Calculated properties

At the G0W0 from r2SCAN, with r2SCAN's spin-orbit correction level, In₃Te₄I (#5) (light: sun, lifetime: 1, gap: G0W0, bands: semilocal) shows a computed band gap E_g in the photovoltaic cell of 1.63 eV.

According to r2SCAN+rVV10, Rh₂Mn₂S₅ (#156) has a crystal density of 5.02 g/cm3, an energy relative to the most stable decomposition products of 25 meV/atom and an energy of cohesion of 4.60 eV atom⁻¹.